Computed values

Formula  Space group  Case  Theory  Remark  Isotropic ²⁷Al hyperfine coupling a [MHz]  Axial ²⁷Al hyperfine coupling b (A∥ = a + 2b) [MHz]
wurtzite AlN  P63mc  C on N's site, charge +2, spin 1/2, about Cs symmetry, nucleus: Al with 3 N at 1.81 Å and 1 C at 2.00 Å, 2.0 Å from the atom with the most spin  r2SCAN on HSE06 geometries  this charge is never the stable one; the ground state is unsure; the isotropic part lacks core polarization  -12.5  0.85
sapphire (Al2O3)  -  Ge–vacancy defect pair (Ge(Al)–V(Al)), charge 0, spin 1, about C1 symmetry, nucleus: Al with 6 O at 1.82 to 1.99 Å, 1.94 Å from the atom with the most spin  DD-PBE0 on HSE06 geometries  the ground state is unsure; the isotropic part lacks core polarization  -11.6  0.68
rutile TiO2  -  Al dopant on a Ti site (Al(Ti)), charge 0, spin 1/2, about C1 symmetry, nucleus: Al with 6 O at 1.87 to 1.95 Å, part of the defect, 1.95 Å from the atom with the most spin  HSE06  the isotropic part lacks core polarization  -18.6  1.07
sinoite (Si2N2O)  -  Al–vacancy defect pair (Al(Si)–V(N)), charge +1, spin 1/2, about C1 symmetry, nucleus: Al with 1 O at 1.67 Å and 2 N at 1.78 Å, part of the defect, 3.67 Å from the atom with the most spin  PBEsol on HSE06 geometries  this charge is never the stable one; not fully relaxed; the isotropic part lacks core polarization  -1.29  0.44
HfO2  Pca21  Al on Hf's site, charge +1, spin 1, about C1 symmetry, nucleus: Al with 6 O at 1.92 to 2.02 Å, part of the defect, 1.96 Å from the atom with the most spin  HSE06  a lower, rearranged state exists; the electron may be partly the host's own; the isotropic part lacks core polarization  -20.5  -0.45
hexagonal GaN  -  Al–N defect pair (Al(Ga)–N(i)), charge +1, spin 1, about Cs symmetry, nucleus: Al with 4 N at 1.85 to 1.90 Å, part of the defect, 2.69 Å from the atom with the most spin  HSE06  the isotropic part lacks core polarization  26.8  4.27
InGaZnO4  P2/m  Al on Ga's site next to N on O's site, Ga and Zn ordered in rows, charge +2, spin 1/2, on the O site with 2 Ga and 2 Zn at a mean 1.99 Å, about Cs symmetry, nucleus: Al with 4 O at 1.76 to 2.04 Å and 1 N at 1.85 Å, part of the defect, 1.85 Å from the atom with the most spin  PBEsol on HSE06 geometries  the isotropic part lacks core polarization  -12.9  0.82
α-quartz SiO2  P3221  Al on Si's site next to interstitial Cu, charge -1, spin 1/2, about C2 symmetry, nucleus: Al with 4 O at 1.69 to 1.75 Å, part of the defect, 2.7 Å from the atom with the most spin  HSE06  this charge is never the stable one; the isotropic part lacks core polarization  3.08  0.25